Computed values

| Formula | Symmetry | Theory | Formation energy [eV/atom] |
|---|---|---|---|
| Li47MoO24 | Pm | r2SCAN | -1.80 |
| Mg2HfO4 | P4122 | r²SCAN+rVV10 | -3.35 |